Computed values

We ran r2SCAN+rVV10 on a RuB₂(110)/Al(110) junction and found that its work of separation is 2.82 J/m², its shortest distance across is 2.30 Å and its contact potential is 1.08 eV.

We ran r2SCAN+rVV10 on P63/mmc InSe(0001) on I41/amd NbBO4(110) and found that its work of separation is 0.219 J/m², its shortest distance across is 3.15 Å and its interface dipole is 0.109 eV.

We ran r2SCAN+rVV10 on an Au(110)/Ba₂ZnAs₂(010) junction and found that its shortest distance across is 2.44 Å and its interface dipole is 2.52 eV.

When a TaP(103)/Cu(111) junction is calculated with r2SCAN+rVV10, the work of separation is 2.85 J/m², the shortest distance across is 2.21 Å and the contact potential is 0.0223 eV.